Computed values

When a surface Hf atom (bonded to 4 O and 2 F, and to Cl of the adsorbate; 3.3 Å below the adsorbate-free surface's top heavy atom) beside reacted SiCl4 (split into Cl3Si (on O) and Cl (on Hf)) on HfO2 (amorphous, 6.7 surface F per nm²) (adsorbed at a surface density of 0.84 × 10¹⁴ per cm²) is calculated with PBEsol ΔSCF on r²SCAN+rVV10 geometries (remark: its lab check passed, but had no case like this; one small patch, and a learned potential made the glass; the surface is metastable, as it has a lower form; its calibration, in a metal, may not carry over; other products may be lower; less sure for a transition metal in a compound), the Hf 4f7/2 binding energy (referenced to the vacuum level of the adsorbate-free surface, calibrated to one measured line) is 22.10 eV. When a Hf atom (bonded to 4 O, and to Mo of the surface) of intact adsorbed Hf(OEt)4 on bare Mo(110) (coverage 0.65 per nm²) is calculated with RPBE ΔSCF on r²SCAN+rVV10 geometries (remark: its lab check passed, but had no case like this; its calibration, in a metal, may not carry over; less sure for a transition metal in a compound), the Hf 4f7/2 core-level binding energy (CLBE, Fermi-level reference, aligned to one measured peak) is 15.10 eV.